Computed values

| Formula | Case | Functional | Remark | Result |
|---|---|---|---|---|
| β-trisilicon tetranitride | C at an interstitial site, net spin 0 μB at charge +4 and 1 μB at charge +3 | DD-r²SCAN | an unsure charge correction | mass-weighted displacement ΔQ between charge states +4 and +3 1.39 amu^½ Å; largest single-atom relaxation between charge states +4 and +3 0.24 angstrom |
| substitutional Cl on the O site in amorphous In-Zn-O (In:Zn = 2:1) | at an O site originally bonded to In at 2.05 Å, In at 2.10 Å, In at 2.20 Å, In at 2.34 Å | DFT (r2SCAN) | a learned potential made the glass; not checked against measurements; one site in one model; in a larger cell the conduction band may take its electrons; includes a lasting rearrangement of the glass | E<sub>c</sub> − ε(-/+) -1.72 eV |